We ran DFT-PBEsol on Heusler MgNi2Sb and found that its phonon-limited resistivity at 300 K is 19.3 μΩ cm.

We ran DFT-PBEsol on scandium phosphide in P6_3/mmc, No. 194 and found that its phonon-limited resistivity at 300 K is 18.6 μΩ cm.

When NbZrCN in Pmma, No. 51 is calculated with DFT-r2SCAN, the phonon-limited resistivity at 300 K is 26.6 μΩ cm.

We ran DFT-r2SCAN on CuMgSrSi2 in I-4m2, No. 119 and found that its phonon-limited resistivity at 300 K is 12.4 μΩ cm.

When HfNbInAl in P4mm is calculated with DFT-r2SCAN, the phonon-limited resistivity at 300 K is 18.9 μΩ cm.

We ran DFT-r2SCAN on AuTi2C MAX phase and found that its phonon-limited resistivity at 300 K is 52.6 μΩ cm.

We ran DFT-r2SCAN on NbPt in P4/nmm and found that its phonon-limited resistivity at 300 K is 15.2 μΩ cm.

We ran DFT-r2SCAN on ScZrRh6 in P4/mmm and found that its phonon-limited resistivity at 300 K is 14.7 μΩ cm.

When IrAl in Pm is calculated with DFT-PBEsol, the phonon-limited resistivity at 300 K is 24.2 μΩ cm.

We ran DFT-r2SCAN on RhV5Si2 in P-4m2, No. 115 (using the V5RhGa2 cell parameters) and found that its phonon-limited resistivity at 300 K is 56.3 μΩ cm.

When PtRu2 in P-62m, No. 189 is calculated with DFT-r2SCAN, the phonon-limited resistivity at 300 K is 26.9 μΩ cm.

When AlScSi in P-62m, No. 189 is calculated with DFT-r2SCAN, the phonon-limited resistivity at 300 K is 62.5 μΩ cm.